Computed values

At the DFT-PBEsol level, O-site C in iridium(IV) oxide (space group #136) (3.12% C) shows a DOS near EF (about ±0.4 eV) of 0.460 states/eV per atom.
At the DFT-PBEsol level, Ni-site Fe in CoNi₂Al₄ (space group #166) (1 in 8) shows a DOS near EF (about ±0.4 eV) of 0.386 states/eV per atom.
According to DFT-HSE06, a neutral interstitial O atom in Ca₂Ag₄ZnAl₃ (space group #115) (30-atom cell) has a DOS near EF (about ±0.4 eV) of 0.369 states/eV per atom.
At the HSE03 level, Ti₄RhAl₃ (space group #1) shows a DOS near EF (about ±0.4 eV) of 0.659 states/eV per atom.
According to DFT-HSE06, a neutral Mn-on-Rh antisite in Ca₂MnRh₃ (space group #166) (36-atom cell) has a DOS near EF (about ±0.4 eV) of 0.353 states/eV per atom, a spin polarization near EF of -0.03 %, a net μ_spin per cell of 4.403 Bohr magnetons and a largest atomic spin magnetic moment of 4.181 Bohr magnetons.
At the DFT-PBEsol level, O-site As in rock-salt cadmium monoxide (3.7% As) shows a DOS near EF (about ±0.4 eV) of 0.130 states/eV per atom.
According to DFT-PBEsol, Pd₉Au₂Zn (space group #123) has a DOS near EF (about ±0.4 eV) of 1.058 states/eV per atom.
At the r2SCAN+D3(BJ) level, YTaN2 (space group Pnma) shows a DOS near EF (about ±0.4 eV) of 0.191 states/eV per atom.
According to DFT-PBEsol, a neutral Hf-on-Ta antisite (site 2 of 5) in HfTa₇C₈ (space group #10) (32-atom cell) has a DOS near EF (about ±0.4 eV) of 0.293 states/eV per atom.
At the DFT-HSE06 level, W-site Zr in MgWRh₂ (space group #123) (1 in 8) shows a DOS near EF (about ±0.4 eV) of 0.409 states/eV per atom.
According to DFT-HSE06, a neutral Zn-site vacancy in Ag₂ZnAsS₄ (space group #82) (32-atom cell) has a DOS near EF (about ±0.4 eV) of 0.262 states/eV per atom.
According to DFT-HSE06, SrCa₂Au (space group #123) has a DOS near EF (about ±0.4 eV) of 0.737 states/eV per atom.
At the HSE12 level, La₂Ni₂Zn (space group #12) shows a DOS near EF (about ±0.4 eV) of 0.482 states/eV per atom.
According to DFT (LDA), V₂AlGa₂ (space group #1) has a DOS near EF (about ±0.4 eV) of 0.537 states/eV per atom.
At the WC level, fcc elemental iron (space group #225) shows a DOS near EF (about ±0.4 eV) of 1.383 states/eV per atom, a spin polarization near EF of -40.31 % and a largest atomic spin magnetic moment of 2.612 Bohr magnetons. As measured, Fe (Fm-3m) has an ordered moment of 0.7 μB (γ (fcc), for Fe, approximate, metastable γ-Fe at low temperature).
At the DFT (LDA) level, Te-site Bi (site 1 of 2) in SnPtS₃Te (space group #8) (1 in 4) shows a DOS near EF (about ±0.4 eV) of 0.254 states/eV per atom.